DFT results

Within r2SCAN meta-GGA, RbLiPb$_2$S$_3$ (Cm) (remark: doubtful: it relaxed to a cell whose proportions differ from the given one's by over 8%) is found to have a lowest q = 0 optical phonon frequency ν$_{opt}$ (minus sign if imaginary) of 40.89 1/cm, a ⟨ε$_∞$⟩ of 5.673 and an orientationally averaged refractive index in the long-wavelength limit of 2.382.
Within MACE-MPA-0 (machine-learned potential), CsNa$_2$As (Pmmn) is found to have a lowest q = 0 optical phonon frequency ν$_{opt}$ (minus sign if imaginary) of 38.51 1/cm.
SrCa$_2$Ga$_4$O$_9$ (R32) was studied in MACE-MPA-0+D3(BJ) (machine-learned potential), where its lowest q = 0 optical phonon frequency ν$_{opt}$ (minus sign if imaginary) equals -67.37 1/cm.
PbHgSeTe (P2/m) was studied in PET-OMat-S (machine-learned potential), where its lowest q = 0 optical phonon frequency ν$_{opt}$ (minus sign if imaginary) equals -47.80 1/cm.
Within r2SCAN meta-GGA, CsRbMg$_2$Bi$_2$ (P4mm) is found to have a lowest q = 0 optical phonon frequency ν$_{opt}$ (minus sign if imaginary) of 49.67 1/cm.
ZnMnGe (P4/nmm) (on the lattice of MgMnGe) was studied in PET-OMat-S (machine-learned potential), where its lowest q = 0 optical phonon frequency ν$_{opt}$ (minus sign if imaginary) equals 80.07 1/cm.
CaCo$_2$Ga$_2$ (I4/mmm) was studied in HSE06 hybrid DFT, where its lowest q = 0 optical phonon frequency ν$_{opt}$ (minus sign if imaginary) equals 121.3 1/cm.
Within DFT (PBEsol), Hg$_2$BeSTe$_2$ (I$\bar{4}$m2) is found to have a lowest q = 0 optical phonon frequency ν$_{opt}$ (minus sign if imaginary) of 27.09 1/cm.
In2CS (P-4m2) was studied in DFT (PBEsol), where its lowest q = 0 optical phonon frequency ν$_{opt}$ (minus sign if imaginary) equals 97.58 1/cm.
Within DFT (PBEsol), VRhTe (F-43m) is found to have a lowest q = 0 optical phonon frequency ν$_{opt}$ (minus sign if imaginary) of 154.1 1/cm.
Within rVV10, C$_4$H$_4$I$_2$ZnN$_2$ (C2/c) is found to have a lowest q = 0 optical phonon frequency ν$_{opt}$ (minus sign if imaginary) of 26.14 1/cm.
Within EAM (force field), Ti$_5$W$_4$Al (P4/mmm) is found to have a lowest q = 0 optical phonon frequency ν$_{opt}$ (minus sign if imaginary) of 56.34 1/cm.
Within PET-OMat-S (machine-learned potential), Y$_2$Mn$_3$CoGa$_4$ (P$\bar{4}$m2) (remark: not the ground state) is found to have a lowest q = 0 optical phonon frequency ν$_{opt}$ (minus sign if imaginary) of 61.30 1/cm.
Within DFT (PBEsol), Nb$_6$WSi (Pm$\bar{3}$) is found to have a lowest q = 0 optical phonon frequency ν$_{opt}$ (minus sign if imaginary) of 125.9 1/cm.
Within MACE-MPA-0 (machine-learned potential), Zr$_3$Bi$_2$Sb (Cmcm) is found to have a lowest q = 0 optical phonon frequency ν$_{opt}$ (minus sign if imaginary) of 36.84 1/cm.
La$_4$SbAs$_2$Te (P2/m) was studied in DFT (PBEsol), where its lowest q = 0 optical phonon frequency ν$_{opt}$ (minus sign if imaginary) equals 67.28 1/cm.
Within MACE-MPA-0+D3(BJ) (machine-learned potential), C10Br8N2 (P21/c) (at 3 GPa) is found to have a lowest q = 0 optical phonon frequency ν$_{opt}$ (minus sign if imaginary) of 12.44 1/cm.
MgCdZn$_4$Te$_6$ (Cm) was studied in MACE-MPA-0 (machine-learned potential), where its lowest q = 0 optical phonon frequency ν$_{opt}$ (minus sign if imaginary) equals 38.52 1/cm.
Within DFT (PBEsol), Ta2TiMo9 (Immm) is found to have a lowest q = 0 optical phonon frequency ν$_{opt}$ (minus sign if imaginary) of 135.4 1/cm.
Lu$_2$Re$_2$C$_3$ (C2/m) was studied in SevenNet-l3i5 (machine-learned potential), where its lowest q = 0 optical phonon frequency ν$_{opt}$ (minus sign if imaginary) equals 99.42 1/cm.
C2InSiTi4 (P-6m2, no. 187) was studied in DFT (PBEsol), where its lowest q = 0 optical phonon frequency ν$_{opt}$ (minus sign if imaginary) equals 83.51 1/cm.
Within MACE-MPA-0 (machine-learned potential), Hf4NiPd7Zn4 (P-43m) is found to have a lowest q = 0 optical phonon frequency ν$_{opt}$ (minus sign if imaginary) of 15.76 1/cm.
Within MACE-MPA-0 (machine-learned potential), Sm$_2$Cu$_2$In (Cmmm) is found to have a lowest q = 0 optical phonon frequency ν$_{opt}$ (minus sign if imaginary) of 67.00 1/cm.
Within PET-OMat-S (machine-learned potential), YCoMn (Pmma) is found to have a lowest q = 0 optical phonon frequency ν$_{opt}$ (minus sign if imaginary) of 92.17 1/cm.